DFT results

r²SCAN gives the B-doped (10$\bar{1}$1)[1$\bar{2}$10] symmetric tilt grain boundary in hcp Ru (interstitial impurity, 7.6 impurity atoms per nm²) (remark: the solute changed the boundary's structure) a minimum B–Ru separation of 2.02 Å, a Q$_{Bader}$ of solute B of -0.02 e and a normal expansion relative to the clean grain boundary of 0.46 Å.